Compound; Space group; System; Method; Result
Zn(AsF6)2; P-1; -; r2SCAN+rVV10; "computed monolayer band gap 5.53 eV; computed smallest direct gap of the isolated layer 5.61 eV"
beta-RbMnCl3·2H2O(021); -; terminated by Cl0.5H (out of ClH), with a half-occupied layer of RbMnClH2O2, 0.5 Cl (out of ClH) and ClH beneath, from the bulk band edges; r2SCAN+U; ionisation energy 6.3 eV
Mg-Pd-Ga compound Mg3PdGa3; C2/m; (100)-oriented surface, Mg-terminated, with Ga beneath; r2SCAN; surface energy per unit area 1.0 J m-2
Ca-La-Pt-Cu compound CaLaPtCu; Amm2; (100)-oriented surface, terminated by a half-occupied layer of CaPt, with LaCu beneath; r2SCAN; "Ca surface-atom displacement along the outward normal, referenced to the slab center -0.02 Å; Pt surface-atom displacement along the outward normal, referenced to the slab center -0.28 Å"
Sn2P2Se6; P2_1/c; bromine at the selenium position, crystallographic site 4e, x/a = 0.1, y/b = 0.19, z/c = 0.94; r2SCAN+rVV10 with HSE06 band edges; "ZPL (e⁻ capture at q = 0) 1.06 eV; relaxation energy for electron capture in charge state 0 0.94 eV; average vibrational quantum for electron capture by a centre of charge 0 15 meV; lower limit of the Huang-Rhys parameter for electron capture at q = 0 64.7; configuration-coordinate crossing-point barrier for electron capture by the 0 charge state 0.00 eV"
tetragonal SrHfO3(001); -; SrO-terminated, with HfO2 beneath, from the bulk band edges; r2SCAN; electron affinity (EA) -0.3 eV
alpha-PbO2-type MgF2(001); -; F-terminated, with Mg beneath, from the bulk band edges; HSE06; ionisation energy 10.9 eV
Sc8CoNi2; C2/m; (001) surface, ending in ScNi over Sc and, on the other side, ending in Sc over Sc and Co; r2SCAN; "mean surface energy γ 1.48 J m-2; mean direction-averaged surface stress (tensile positive) 2.0 N/m"